gas-phase oxidative addition Ir(EtCp)(CO) + CH3OH → IrH(CH3O)(EtCp)(CO)
functional: ωB97X-D3(BJ)
entropy of activation at 298 K and 1 bar (singlet pathway, from separated reactants): -190.4 J/(mol K)
zero-point energy correction to the activation enthalpy from separated reactants (singlet pathway): -4.0 kJ/mol

the gas-phase protolysis AlH(CH3)2 + (CH3)2NNH2 → AlH(CH3N(CH3)NH)(CH3) + CH4
functional: ωB97X-D3(BJ)
entropy of activation at 298 K and 1 bar (singlet pathway, from separated reactants): -187.0 J/(mol K)
zero-point energy correction to the activation enthalpy from separated reactants (singlet pathway): -3.2 kJ/mol

Zn(CH₂)(CH₃) + NH₃ abstraction channel of the gas-phase Zn(CH₃)₂ + NH₂ reaction
functional: ωB97X-D3(BJ)
ΔS‡(298 K, 1 bar) relative to separated reactants on the doublet surface: -124.3 J/(mol K)
vibrational zero-point component of Δ‡H on the doublet PES referenced to the separated reactants: -1.2 kJ/mol

reaction of Ta(CH₃)₃Cl₂ with HCOOH to form Ta(HCOO)(CH₃)₂Cl₂ and CH₄ in the gas phase
functional: ωB97X-D3(BJ)
entropy of activation at 298 K and 1 bar (singlet pathway, from separated reactants): -199.8 J/(mol K)
zero-point energy correction to the activation enthalpy from separated reactants (singlet pathway): 1.9 kJ/mol